Computed values

At the hybrid DFT (HSE06) level, the point defect As<sub>Sb</sub> in aluminium antimonide (neutral charge state) shows an As–Al interatomic distance (4 closest Al neighbours) of 2.52 Å and a radial force constant k<sub>r</sub> between As and each of its 4 nearest Al neighbours of 4.6 eV/Å².
According to DFT (r2SCAN), As on N's site in wurtzite AlN (P63mc) (charge +2, 2 unpaired electrons) (remark: rough, as its electronic state depends on the k-points) has a separation between arsenic and its 4th closest neighboring aluminum atom of 2.47 Å and an As–Al stretching force constant for the 4th nearest Al atom of 4.8 eV/Å².